First-principles data

| compound | system | method | remark | surface energy (mean of both faces, relative to the equally strained crystal) [J/m²] | energy relative to the bulk monoclinic (P21/c) phase without strain [meV per cation] | energy of the equally strained crystal that it was cut from relative to the bulk monoclinic (P21/c) phase without strain [meV per cation] |
|---|---|---|---|---|---|---|
| M-phase (P21/c) HfO2 (010) film with 6 layers of metal ions and vacuum on both sides | under +3% biaxial strain, clean surfaces | one-shot HSE06 on r2SCAN+rVV10 orbitals and geometries | not checked against measurements | 1.65 | 521.4 | 40.8 |